Simulation summary

DFT (PBEsol) run on MgMn2O8, W at the Mn position in a sheet, 1-in-6 replacement finished: substitution energy E_sub = -1.47 eV
SevenNet-0 (machine-learned potential) run on orthorhombic Y6PdNi [No. 26], Ti at the Y position (site 2 of 4), 1-in-24 replacement finished: substitution energy E_sub = 0.82 eV
HSE06 hybrid DFT run on (110)-oriented tetragonal Mg4YPt5 surface [No. 123], film thickness 9.4 Å finished: electronic DOS in a window of about ±0.2 eV centered on the Fermi energy = 0.200 states/eV per atom
r2SCAN meta-GGA run on tetragonal Ba2CaPd3Bi4 [No. 115], neutral Pd vacancy (5-fold site), supercell size: 30 atoms finished: electronic DOS in a window of about ±0.4 eV centered on the Fermi energy = 0.490 states/eV per atom
optB88-vdW run on monoclinic LaP5 [No. 11], Ba at the La position, Ba doping level: 16.7% (remark: doubtful: the result may owe much to the strain of another method's geometry) finished: calculated highest occupied to lowest unoccupied eigenvalue gap = 0.000 eV
PET-MAD-S 1.6 (machine-learned potential) run on tetragonal ordered AgCl0.5Br0.5 [No. 122] finished: average volume per atom = 28.6 A^3/atom
r2SCAN meta-GGA run on Au3In4 [I-43d], Hg substituting for Au, 1 in 12 finished: substitution energy E_sub = 0.56 eV
HSE06+D3(BJ) run on trigonal Nb2Pt3S8Se2 [No. 164], Bi at the Se position, 1-in-6 replacement finished: substitution energy E_sub = 0.82 eV
WC run on monoclinic ordered Cd0.75Zn0.25Se0.75Te0.25 [No. 6], neutral Se vacancy (site 1 of 3), supercell size: 32 atoms, reference: pure elements (remark: doubtful: it includes the strain energy of another functional's geometry) finished: formation energy E_f = 3.37 eV
DFT (PBEsol) run on rhombohedral NaBa3SbO6 [No. 167], neutral Sb vacancy, supercell size: 44 atoms finished: total magnetization of the cell = 5 μ_B, maximum spin magnetic moment on a single atom = 0.625 μ_B
r2SCAN meta-GGA run on In5Ga3P3As5 [Pmm2], neutral In vacancy (next to 3 As and 1 P), 32-atom cell, from the pure elements finished: formation energy E_f = 3.89 eV
DFT (PBEsol) run on KLiS [P63/mmc], Br substituting for S, 1 in 8 (remark: doubtful) finished: total magnetization of the cell = 0.101 μ_B, maximum spin magnetic moment on a single atom = 0.003 μ_B